trigonal Zn3SSeTe (P3m1) by DFT-PBE => electron band mass 0.10 m0
Mg4Zn3HgSe2Te6 (Cm) by MACE-MPA-0 (machine-learned potential) => volume per atom 31.3 Å³ per atom
rhombohedral PbAs2Se2Te2 (R-3m) by HSEsol => calculated band gap 0.49 eV
trigonal PtPdCs4C4 (P-3m1), Co-on-Pd substitution (Co_Pd), 1 in 4 by DFT-PBE => calculated widest DOS gap near the Fermi level EF 0.213 eV, calculated E_gap (HOMO-LUMO) 0.000 eV
monoclinic Sb6SSe4Te4 (Cm) by r²SCAN+D3(BJ) => volume per atom 29.4 Å³ per atom
trigonal AgYSe2 (P3m1) by DFT (LDA) (remark: without LO-TO splitting) => highest phonon wavenumber at q = 0 (without LO–TO splitting) 215 1/cm
trigonal GaIn2Sc6N9 (P-31m), neutral missing N atom (V_N) (site 2 of 3), 36-atom cell by DFT-PBE => calculated widest DOS gap near the Fermi level EF 0.454 eV, calculated E_gap (HOMO-LUMO) 0.000 eV
rhombohedral ZnCdTe2 (R3m), Mn-on-Zn substitution (Mn_Zn), 25% Mn by DFT-PBE => cell spin magnetic moment 5 Bohr magnetons, largest single-site spin moment (m_max) 4.229 Bohr magnetons
cubic W (tungsten) (Im-3m), (110) surface plane, 13.4 Å film by DFT-PBEsol => average DOS within approximately ±0.2 eV of the Fermi level 0.618 states/eV per atom
trigonal Mo2SeTe3 (P3m1), neutral missing Te atom (V_Te) (site 1 of 3), 24-atom cell by DFT (LDA) => calculated E_gap (HOMO-LUMO) 0.000 eV
wurtzite aluminum nitride (P63mc), Ge-on-Al substitution (Ge_Al), 1 in 24 by MACE-MPA-0 (machine-learned potential) => substitutional energy 3.04 eV
(10-10) wurtzite copper hydride surface, 4.9 Å film by DFT-PBEsol => film thickness (nucleus to nucleus) 3.840 angstrom, minimum nearest-neighbour distance 1.659 angstrom
Y2Sc3AlN6 (P3m1), neutral Y vacancy (site 2 of 2), 36-atom cell by RPBE (remark: doubtful: the moment doesn't fit the electron count, so bands are partly filled on this k-mesh) => cell spin magnetic moment 1.838 Bohr magnetons, largest single-site spin moment (m_max) 0.257 Bohr magnetons
TaNbP2 (Imm2) by PET-MAD-S 1.6 (machine-learned potential) => formation energy per atom -1.06 eV atom⁻¹
tetragonal Pt2Co5Fe3 (P4/mmm) by DFT-PBEsol (remark: doubtful: it includes the strain energy of another functional's geometry) => formation energy per atom -0.02 eV atom⁻¹
beta1-NiZn (P4/mmm), (110) surface, 9.4 Å film by r²SCAN+rVV10 => average DOS within approximately ±0.2 eV of the Fermi level 0.453 states/eV per atom
tetragonal zircon BiVO4 (I41/amd) by DFT-PBEsol => lattice parameter a 7.303 angstrom, unit-cell parameter c 6.412 angstrom, ρ 6.290 g/cm3, average nearest-neighbor distance ⟨dNN⟩ 1.828 angstrom, minimum nearest-neighbour distance 1.717 angstrom [measured: a = 7.303, c = 6.458 Å (dreyerite, zircon type), density = 6.25 g/cm³ (dreyerite, X-ray)]
(100) tetragonal MnYSi surface (P4/nmm), 7.8 Å film by DFT-PBEsol => average nearest-neighbor distance ⟨dNN⟩ 2.480 angstrom, film thickness (nucleus to nucleus) 5.881 angstrom, minimum nearest-neighbour distance 2.302 angstrom
monoclinic Tl3AsSeS2 (Cm) by DFT-r2SCAN (remark: doubtful) => lattice constant b 10.27 angstrom
TaNb (Pm-3m) by vdW-DF-cx => polycrystalline transverse sound velocity 1.955 km s⁻¹, Debye temperature ΘD from the average sound velocity 252.3 K [measured: Nb0.5Ta0.5 (alloy, Im-3m): Debye temperature = 261 K]
tetragonal BaZrO3 (barium zirconate) (I4/mcm), neutral missing Zr atom (V_Zr), 30-atom cell by DFT-PBEsol => largest single-site spin moment (m_max) 0.506 Bohr magnetons
(100) orthorhombic ruthenium diboride surface, 8.6 Å film by DFT-PBEsol => γ_surf 2.90 J/m2
(100) tetragonal In4Ba surface (I4/mmm), 9.9 Å film by DFT-PBEsol => average nearest-neighbor distance ⟨dNN⟩ 3.098 angstrom, film thickness (nucleus to nucleus) 7.879 angstrom, minimum nearest-neighbour distance 2.906 angstrom
trigonal MgGeN2 (magnesium germanium nitride) (P3m1), (11-20) surface plane, 9.6 Å film by DFT-PBEsol => electron affinity 4.01 eV
monoclinic Al2GaIn3N6 (Cm) by DFT-r2SCAN => electron band mass 0.17 m0
(100) monoclinic Ag4NaBr5 surface (C2/m), 17.9 Å film by PET-OMat-S (machine-learned potential) => γ_surf 0.14 J/m2
(11-20) ferroelectric lithium niobate surface (R3c), 5.1 Å film by HSE06@PBE => calculated band gap 5.53 eV [measured: bulk LiNbO3 (R3c): band gap = 4.0 eV (approximate value)]
Hf6FeGa2 (P-62m), neutral Ga vacancy, 27-atom cell, from the pure elements by AM05 (remark: doubtful: it includes the strain energy of another functional's geometry) => E_f 3.39 eV
monoclinic BiSbGa2Te6 (Pm), nanosheet, 2 layers by PBE+D3(BJ) => energy of cleavage 0.36 J/m2
hexagonal NiMoP (P-62m), Pt-on-Ni substitution (Pt_Ni), 1 in 9 by DFT-r2SCAN (remark: doubtful: it includes the strain energy of another functional's geometry) => substitutional energy 0.85 eV
ZrTi4N5 (C2/m), (100) surface, 4.4 Å film by BLYP (remark: doubtful: it includes the strain energy of another functional's geometry) => γ_surf 2.38 J/m2
GaAl4N5 (R3m) by DFT-PBE => lattice parameter a 3.133 angstrom, unit-cell parameter c 38.38 angstrom